DFT results

When the (11-20) face of ScAlCTe in R3m (d_slab = 15.2 Å) is calculated with GGA-PBEsol, the electron affinity is 4.11 eV.

When a neutral Si monovacancy (V_Si) in silicon carbide in Imm2 (-3% biaxial (110) strain, 32-atom supercell, C-rich conditions) is calculated with SevenNet-0 (machine-learned potential), the formation energy is 7.36 eV.

We ran GGA-PBE on the (11-20) face of PtCoOSe in R3m (d_slab = 4.7 Å) and found that its work function is 5.02 eV.

We ran GGA-PBEsol on the (11-20) surface of NiSi2 in P-3m1 (7.1 Å film) and found that its work function is 4.59 eV. Experiment gives NiSi2 (Fm-3m) a work function of 5.03 eV.

When the (100) surface of ScVAlAs in Pmn21 (7.5 Å film) is calculated with GGA-PBEsol, the surface energy is 1.44 J/m².

We ran rev-vdW-DF2 on Hf2SnS6 in C2/m and found that its hole mass (harmonic mean over directions) is 0.653 m_e.

When La2Hf3CN4 in R-3m is calculated with GGA-PBE, the density of states within about 0.4 eV of the Fermi level is 0.223 states/eV per atom.

When the (11-20) surface of SnGe in R-3m (8.8 Å film, hydrogen-capped) is calculated with PET-OMAD-S (machine-learned potential), the surface energy relative to the bulk and H2 molecules is 0.278 J/m².